DFT results

rhombohedral LiThNSe [R-3m] by r2SCAN meta-GGA => lowest zone-center optical phonon frequency (negative if imaginary) 83.18 cm-1
pseudowollastonite-type SrSiO3, (100) biaxial strain, ε = +0.8% by rigid-ion Morse (force field) => lowest zone-center optical phonon frequency (negative if imaginary) 64.02 cm-1
L12 FePt3 [Pm-3m] by DFT (PBEsol) (remark: not the ground state) => lowest zone-center optical phonon frequency (negative if imaginary) 109.6 cm-1
Co2TaAl3 [Cmmm] by PET-OMat-S (machine-learned potential) => lowest zone-center optical phonon frequency (negative if imaginary) 54.29 cm-1
Ga5P2Sb3 [I-4m2] by PET-OMat-S+D3(BJ) (machine-learned potential) => lowest zone-center optical phonon frequency (negative if imaginary) 45.01 cm-1
tetragonal ordered Ba0.5Ca0.5Sr2InO [I4/mmm], +1.12% [001]/[100] shear strain by r2SCAN meta-GGA => lowest zone-center optical phonon frequency (negative if imaginary) 21.63 cm-1
SnGeSeTe [Pm] by SevenNet-l3i5 (machine-learned potential) => lowest zone-center optical phonon frequency (negative if imaginary) 40.94 cm-1
CdMg3S2Te2 [Pm], -1.5% biaxial strain in the (001) plane by DFT (PBEsol) => lowest zone-center optical phonon frequency (negative if imaginary) 36.60 cm-1
Ta3Mo4 [R3m] by MACE-MPA-0 (machine-learned potential) => lowest zone-center optical phonon frequency (negative if imaginary) 129.2 cm-1
rhombohedral Li2CdSnBr6 [R3], (10-10) biaxial strain, ε = +1.5% by HSE06 hybrid DFT => lowest zone-center optical phonon frequency (negative if imaginary) 42.45 cm-1
Nb2Cr [I4/mcm] by HSE06 hybrid DFT => lowest zone-center optical phonon frequency (negative if imaginary) -153.3 cm-1
tetragonal MnFe2Co3 [P4/mmm] by HISS => lowest zone-center optical phonon frequency (negative if imaginary) 153.6 cm-1
monoclinic InGa2BPN3 [Cm] by r2SCAN meta-GGA => lowest zone-center optical phonon frequency (negative if imaginary) -496.9 cm-1
tetragonal Ti2Ir2BiSb [P-4m2] by DFT (PBEsol) => lowest zone-center optical phonon frequency (negative if imaginary) 76.32 cm-1
trigonal SrNiSeO6 [P312], at the lattice parameters of SrNiTeO6 by DFT-LDA => lowest zone-center optical phonon frequency (negative if imaginary) 116.1 cm-1
hexagonal TiSe [P-6m2], at the lattice parameters of TiS by r2SCAN meta-GGA => lowest zone-center optical phonon frequency (negative if imaginary) 350.2 cm-1